Task: estimate the DFT (r2SCAN) result for a Ga atom (bonded to 4 O; 3.56 Å from the defect) at an O vacancy (charge +2; the missing O was bonded to 2 In, 1 Ga and 1 Zn; nearest metals Zn at 2.2 Å, In at 2.3 Å, In at 2.3 Å, Ga at 2.9 Å and Ga at 3.2 Å) in amorphous mixed oxide of indium, gallium and zinc in the atomic proportions 1:3:2 (remark: such values missed their lab check; a learned potential made the glass; the sign means little, as η is near 1).
Answer: ⁷¹Ga QCC (C_Q) -17.7 MHz and EFG asymmetry parameter η 0.97

Q: What does hybrid DFT (HSE06) give for Al on Si's site next to interstitial O in diamond cubic Si (Fd-3m) (net spin 1 μB at charge 0 and 0 μB at charge -1) (remark: one charge is never the lowest (negative U))?
A: The ΔQ (0/-1) is 1.74 amu^½ Å and the maximum atomic displacement between charge states 0 and -1 is 0.23 Å.

Task: estimate the rev-vdW-DF2 result for parallel-stacked bilayer MoS₂ along the AbA BcB → AbA CaC sliding path (anion sites in capitals, lowest plane first, at a biaxial strain of -1%) (remark: not checked against measurements).
Answer: interlayer shear strength 514 MPa

Task: estimate the HSE06 on r2SCAN geometries result for a Ga atom (bonded to 4 O at 1.84 to 1.92 Å) in amorphous mixed oxide of indium, gallium and zinc in the atomic proportions 2:3:1 (pristine, quenched model 5) (remark: such values missed their lab check; a learned potential made the glass).
Answer: ⁷¹Ga QCC (C_Q) -12.1 MHz

Task: estimate the r2SCAN with HSE06 band edges result for Nb on B's site in Al7BN8 (Cm) (an ordered alloy) (remark: less sure for a partly filled d or f shell; the carriers may be the host's own; a charge may not be stable; the host's gap may be too narrow).
Answer: (-/0) defect level above the top of the valence band 4.68 eV and (-/0) defect level below the bottom of the conduction band 0.40 eV

Task: estimate the DFT (r2SCAN) result for the V_Nb–H complex in Nb₄N₃ (I4/mmm) (lowest-energy Nb site, H with 5 Nb neighbours, energy includes V_Nb formation, referenced to gaseous H₂ and elemental Nb) (remark: not checked against measurements).
Answer: solution energy E_sol excluding zero-point energy 0.98 eV and solution energy E_sol including zero-point energy 0.99 eV

Q: What does r2SCAN-D4//ωB97X-D3(BJ) give for the gas-phase protolysis RuF5 + HCOOH → Ru(HCOO)F4 + HF (remark: the same calculation in ωB97M-V missed its lab check on transition metals' reaction enthalpies)?
A: The ΔH_rxn at 298 K is -88.4 kJ/mol.

Task: estimate the LC-ωPBE-D3(BJ)/SMD//B3LYP-D4 result for the aqueous cleavage of the Si-Ge bond of SiH-Ge at a corner of a ten-atom cage cut from silicon and capped with H, as on a (111) face, with Si elsewhere (a cluster model of SiGe) by HF (3 further explicit waters, etchant at 1 mol/L, associative path) (remark: this method missed its lab check; no saddle was found, so a constrained structure stands in for it).
Answer: G_rel(TS2) at 25 °C (Si–Ge bond rupture, isolated reactants = 0) 137.8 kJ/mol

Task: estimate the TASK result for an O vacancy with 2 H atoms added near the interface between Al₂O₃ and GaN(0001) (Ga-face (0001) GaN/a-Al₂O₃ interface 1, 2.7 Å into the Al₂O₃) (remark: one site in one model; the passivant doesn't stay bonded at the defect; includes a wider rearrangement of the stack; the same calculation in HSE06 missed its lab check).
Answer: (+4/+2) charge transition level above the VBM of GaN 0.78 eV

Q: What does PBEsol on r2SCAN geometries give for the recoil ejection of Ga from the surface of uncovered GaN(101̄0) substrate (Ga sitting 0.82 Å below the top atom, 4-fold coordinated to substrate N, kicked straight out along the normal, lateral cell area 0.99 nm², 0 K) (remark: not checked against measurements)?
A: The rigid dissociation energy for loss of neutral Ga (no atoms relaxed) is 11.05 eV.

Q: What does optB86b-vdW give for a 5-layer stack of H-MoTe2 in AbA BcB AbA BcB CaC stacking (registry given bottom first, anions in caps) (remark: not checked against measurements)?
A: The Ev vs. top-surface vacuum level is -5.026 eV and the EC − E_vac,top is -4.193 eV.

Q: What does DFT (r2SCAN) give for a single interstitial La atom in a-WSi₂ (geometry-optimized from the largest cavities, site average) (remark: a learned potential made the glass)?
A: The q_Bader(La) at the energy minimum is 1.32 e, the La Bader volume at the local minimum is 19.2 Å^3, the atomic magnetic moment of La at a local energy minimum is 0 Bohr magnetons and the dNN of La at its relaxed site is 2.84 Å.